Formula, Symmetry, System, Method, Remark, Result
4H-SiC, P63mc, "interstitial H, 4H polytype, charge 0, spin 1/2, about C3v symmetry, nucleus: Si with 4 C at 1.89 to 1.91 Å and 1 H at 1.94 Å, 1.94 Å from the atom with the most spin, mean of 3 alike", r²SCAN on HSE06 geometries, this charge is never the stable one, integrated spin magnetization in the atom's Voronoi volume 0.013 electrons
α-quartz silicon dioxide, "P3221, trigonal", "vacancy on the silicon sublattice (V_Si), charge -3, spin 1/2, about C1 symmetry, nucleus: Si with 4 O at 1.57 to 1.66 Å, 3.75 Å from the atom with the most spin", PBEsol on HSE06 geometries, "HSE06, which gave the structure, may spread the hole too far", integrated spin magnetization in the atom's Voronoi volume 0.017 electrons
diamond cubic silicon, -, "boron–iron defect pair (B_Si–Fe_i), charge 0, spin 3/2, about C3v symmetry, nucleus: Si with 1 B at 2.13 Å, 3 Si at 2.37 to 2.47 Å and 1 Fe at 2.56 Å, 2.56 Å from the atom with the most spin, mean of 3 alike", HSE06 hybrid DFT, -, integrated spin magnetization in the atom's Voronoi volume 0.005 electrons; local s-channel spin population (PAW-sphere projection) 0.001 electrons; spin-up minus spin-down p occupation in the atom's PAW sphere 0.001 electrons; d-projected spin magnetization within the atom's PAW sphere 0.001 electrons
monoclinic hafnia, "P21/c, monoclinic", "tungsten at the hafnium position (W_Hf), charge -2, spin 1, about C1 symmetry, nucleus: Hf with 7 O at 2.01 to 2.27 Å, 3.19 Å from the atom with the most spin", r²SCAN on HSE06 geometries, this charge is never the stable one, integrated spin magnetization in the atom's Voronoi volume 0.003 electrons
β-silicon nitride, -, "carbon–carbon defect pair (C_N–C_N), charge -1, spin 1/2, on the N site with 3 Si at a mean 1.73 Å and the N site with 3 Si at a mean 1.73 Å, about C3h symmetry, nucleus: Si with 4 N at 1.70 to 1.74 Å, 4.3 Å from the atom with the most spin, mean of 3 alike", HSE06 hybrid DFT, this charge is never the stable one, integrated spin magnetization in the atom's Voronoi volume -0.001 electrons